Simulation summary

When anti-CdI2-type Ti2O ((0001)-plane biaxial strain: -4.5%) is calculated with GFN1-xTB (tight binding), the lowest optical phonon at the zone centre (negative if imaginary) is 150.5 cm⁻¹.

When Ta2ZrMoC2 (P3m1, no. 156) (at the lattice parameters of Ta2VMoC2) is calculated with PBEsol, the computed band gap is 0.00 eV.

We ran BLYP on TaTiSi2 (Cmmm) (remark: doubtful) and found that its density of states within about 0.2 eV of the Fermi level is 0.587 states/eV per atom.

When Sc5Al2N7 (C2/m, no. 12) ((001)-plane biaxial strain: -0.5%) is calculated with PET-OMat-S (machine-learned potential), the volume is 10.7 Å³ per atom.

We ran r2SCAN on W2Mo3 (C2/m) (+0.75% uniaxial strain along [100]) and found that its longest distance from W to its first shell of neighbours is 2.750 Å and its mean transverse strain is -0.206 %.

When Se (P3_121, no. 152) (under uniaxial strain of +2% in the [11-20] direction) is calculated with r2SCAN+D3(BJ), the mean electron mass is 0.22 electron masses.

When CsPdCrF6 (Imma, no. 74) is calculated with r2SCAN, the largest spin moment on one atom is 2.830 μB.

We ran PBE on Cd3Tl (R-3m, no. 166) and found that its density of states within about 0.2 eV of the Fermi level is 0.342 states/eV per atom, its shear modulus (Hill average) is 4.00 GPa, its Young's modulus (Hill average) is 11.51 GPa, its elastic constant C11 is 33.13 GPa, its elastic constant C12 is 27.24 GPa and its elastic constant C13 is 30.16 GPa.

When Pd2RuNiGe2 (P-6m2, no. 187) is calculated with MACE-MPA-0 (machine-learned potential), the shear modulus (Hill average) is 22.75 GPa, the Young's modulus (Hill average) is 65.29 GPa, the elastic constant C11 is 229.3 GPa, the elastic constant C12 is 201.2 GPa, the elastic constant C13 is 119.0 GPa and the elastic constant C33 is 200.5 GPa.

When Y3Sc4GaN8 (Pmmm, no. 47) (under uniaxial strain of -2% in the [100] direction) is calculated with PBEsol, the lattice constant a is 3.199 Å, the lattice constant b is 6.512 Å, the lattice constant c is 9.281 Å, the density is 5.397 g/cm³, the mean distance to the nearest neighbour is 2.256 Å and the shortest distance from N to its first shell of neighbours is 2.200 Å.

When CoTi (Pm-3m) is calculated with WC, the volume is 12.8 Å³ per atom.

When MoTa2VO8 (Cm, no. 8) ((001)-plane biaxial strain: +1%) is calculated with PBE, the lattice constant a is 12.39 Å, the lattice constant b is 4.051 Å, the lattice constant c is 6.653 Å, the density is 6.610 g/cm³, the mean distance to the nearest neighbour is 1.929 Å and the shortest distance from Mo to its first shell of neighbours is 1.792 Å.

We ran PBEsol on YInSc8Ga2N12 (C2/m, no. 12) and found that its computed smallest direct gap is 0.440 eV.

When BaHfS3 (I4/mcm, no. 140) is calculated with PBE, the energy of formation is -1.85 eV per atom.

We ran r2SCAN on Ti3CoSi8 (Pm-3m, no. 221) and found that its volume is 16.4 Å³ per atom.

When ordered CdS0.5Te0.5 (R3m, no. 160) is calculated with LDA, the shear modulus (Hill average) is 15.89 GPa, the Young's modulus (Hill average) is 43.26 GPa, the elastic constant C11 is 78.12 GPa, the elastic constant C12 is 40.15 GPa, the elastic constant C13 is 36.78 GPa and the elastic constant C33 is 85.45 GPa.